{"compound": "Pt7Al", "space_group": "Fm-3m", "method": "r2SCAN+SOC", "volume [Å³/atom]": 15.0}
{"compound": "BaAg2GeS4", "space_group": "I222", "method": "mTASK", "calculated smallest direct gap [eV]": 1.492}
{"compound": "GeSeTe", "space_group": "Immm", "method": "LDA", "density of states within about 0.2 eV of the Fermi level [states/eV per atom]": 0.291}
{"compound": "MgCu2SiSSe3", "space_group": "Cm", "system": "Cm-ordered, unlike-pair fraction 67%", "method": "r2SCAN+D4", "volume [Å³/atom]": 20.8}
{"compound": "CrTi2NbN4", "space_group": "I-4m2", "method": "HSE06", "net moment [μB/atom]": 0.39}
{"compound": "Au4Ga3Sb3", "space_group": "P3m1", "method": "r²SCAN", "calculated band gap [eV]": 0.00}
{"compound": "Nb5W4Cr", "space_group": "P4/mmm", "method": "PBEsol", "bulk modulus [GPa]": 242}
{"compound": "Mg3Y2Lu2Co2", "space_group": "C2/m", "system": "C2/m-ordered, unlike-pair fraction 42%", "method": "HISS", "remark": "doubtful: it includes the strain energy of another functional's geometry", "energy relative to the P2/m order [meV/atom]": -5.058}
{"compound": "BeZnSe2", "space_group": "Cc", "method": "M06-SX", "calculated band gap [eV]": 3.71}
{"compound": "BrI", "space_group": "Cmcm", "system": "initial space group Cmcm", "method": "DD-RSH-CAM", "calculated band gap [eV]": 1.82}
{"compound": "KNiO6I", "space_group": "P312", "method": "RS-DDH", "calculated band gap [eV]": 3.58}
{"compound": "ordered ScSi0.25Ge0.75", "space_group": "Cm", "method": "PBEsol", "lowest optical phonon at the zone centre (negative if imaginary) [cm⁻¹]": 114.7}